According to PBE, TaNb2HfC3 in R3m has a DOS within ~0.2 eV of E_F of 0.456 states/eV per atom. According to PBEsol, the (010) surface of NbSb2 in C2/m (5.4 Å film) has a WF of 4.43 eV. At the PBEsol level, a free-standing 2D crystal of ordered Hf0.75Zr0.25Se1.75Te0.25 shows a cell parameter a of 3.726 angstrom, a b of 12.96 angstrom, a nearest-neighbor distance averaged over all atoms of 2.671 angstrom, a distance between the outermost atomic planes of 3.490 angstrom and a mean nearest-neighbour (NN) distance of hafnium for a coordination number of 6 of 2.671 angstrom. At the PBE level, Ti2TaAlC2 in P63/mmc shows a DOS within ~0.4 eV of E_F of 0.346 states/eV per atom. At the PET-OMAD-S (machine-learned potential) level, ordered K1.5Na0.5Ag4S3 in Cm shows an average volume per atom of 21.5 Å3/atom. At the PBEsol level, a free-standing 2D crystal of ordered Hf0.5Zr0.5PI0.5Cl0.5 shows a nearest-neighbor distance averaged over all atoms of 2.598 angstrom, a distance between the outermost atomic planes of 3.666 angstrom, a cell parameter a of 7.518 angstrom, a b of 7.670 angstrom, a mean nearest-neighbour (NN) distance of chlorine for a coordination number of 3 of 2.708 angstrom and a mean nearest-neighbour (NN) distance of iodine for a coordination number of 3 of 3.025 angstrom. According to PBEsol, GaVC2 in P3m1 has an average volume per atom of 11.8 Å3/atom. At the LDA level, 6R-CaSi2 in R-3m shows a DOS within ~0.4 eV of E_F of 0.198 states/eV per atom.